## orthorhombic Cu2HgSnSe2Te2 (Fmm2, No. 42)
PET-OMat-S (machine-learned potential) results
polycrystalline shear modulus in the Voigt-Reuss-Hill approximation: 18.55 GPa
E_VRH: 49.23 GPa
maximum phonon frequency at Γ (simulation cell): 194.8 cm^-1
polycrystalline Poisson's ratio ν (Hill average): 0.327
polycrystalline longitudinal sound velocity: 3.379 km/s
polycrystalline shear wave velocity: 1.714 km/s